When L12-ordered Au₃Cu ((001)-plane biaxial strain: +0.5%) is calculated with EAM (force field), the lowest optical phonon at the zone centre (negative if imaginary) is 81.87 cm⁻¹. We ran DFT-r2SCAN on As2 Nb3 P2 Ta1 in Pmm2, no. 25 and found that its longest distance from P to its first shell of neighbours is 2.570 Å. We ran DFT-PBEsol on Ge1 Si1 Ta1 Ti1 in Pmm2, no. 25 ((010)-plane biaxial strain: +1.6%) and found that its volume is 15.8 Å³/atom. We ran DFT-r2SCAN on N5 Ti3 V2 in R3̄m, no. 166 (at 5 gigapascals) and found that its theoretical band gap is 0.00 eV.